Calculated properties

With DFT (PBEsol), we obtain for the (010) surface of CoPTe in P21/c (8.7 Å film) a surface energy per unit area of 1.18 J/m^2.
Calculations on the ZnAl3 (110) surface in P4/mmm (film thickness 6.0 Å) with r2SCAN+D3(BJ)-ATM yield a surface energy per unit area of 1.24 J/m^2.
Calculations on the Al4PAs2Sb (100) surface in I-42m (film thickness 8.6 Å) with PBEsol+D3(BJ) (remark: doubtful: it includes the strain energy of another functional's geometry) yield a surface energy per unit area of 1.31 J/m^2.
Calculations on the rhombohedral NdOF (11-20) surface (film thickness 3.9 Å) with DFT (PBEsol) yield a surface energy per unit area of 0.77 J/m^2.
Calculations on the (100) surface of Al2PAs in Pmn21 (9.8 Å film) with PBEsol+D3(BJ) (remark: doubtful: it includes the strain energy of another functional's geometry) yield a surface energy per unit area of 1.10 J/m^2.
Calculations on the ordered LaTe0.75S0.25 (11-20) surface in R-3m (film thickness 8.7 Å) with hybrid DFT (HSE06) (remark: doubtful: it includes the strain energy of another functional's geometry) yield a surface energy per unit area of 0.75 J/m^2.
With DFT (r2SCAN), we obtain for the CaYCu2Ga4 (110) surface in Amm2 (film thickness 3.6 Å) a surface energy per unit area of 1.09 J/m^2.
Calculations on the MnRhNiGa (110) surface in F-43m (film thickness 8.3 Å) with MACE-MPA-0 (machine-learned potential) yield a surface energy per unit area of 1.53 J/m^2.
Calculations on the CuInTe2 (100) surface in Pmn2_1 (film thickness 8.8 Å) with DFT (LDA) (remark: doubtful: it includes the strain energy of another functional's geometry) yield a surface energy per unit area of 0.40 J/m^2.
Calculations on the Rh5NiIn6 (001) surface in P2/m (film thickness 13.7 Å) with DFT (PBEsol) yield a surface energy per unit area of 1.22 J/m^2.
Calculations on the Ag2CrGaF8 (010) surface in Cmmm (film thickness 11.4 Å) with DFT (PBEsol) yield a surface energy per unit area of 0.08 J/m^2.
With DFT (LDA), we obtain for the Sc6In2N (111) surface in Fm-3m (film thickness 10.3 Å) (remark: doubtful: it includes the strain energy of another functional's geometry) a surface energy per unit area of 1.46 J/m^2.
Calculations on the (110) surface of AlN in P42/mnm (13.1 Å film) with DFT (r2SCAN) yield a surface energy per unit area of 2.59 J/m^2.
With HISS+SOC, we obtain for the BiAlO3 (001) surface in Pcca (film thickness 9.8 Å) (remark: doubtful: it includes the strain energy of another functional's geometry) a surface energy per unit area of 1.82 J/m^2.
Calculations on the WIrO4 (010) surface in Cmmm (film thickness 13.4 Å) with PET-OMat-S (machine-learned potential) yield a surface energy per unit area of 1.20 J/m^2.
Calculations on the Nb4B2SnS (11-20) surface in P-6m2 (film thickness 4.9 Å) with hybrid DFT (HSE06) (remark: doubtful: it includes the strain energy of another functional's geometry) yield a surface energy per unit area of 2.50 J/m^2.